Simulation summary

When Cu<sub>2</sub>SiTe<sub>2</sub>Se (space group Imm2) is calculated with r2SCAN+rVV10, the formation energy is -0.1 eV per atom.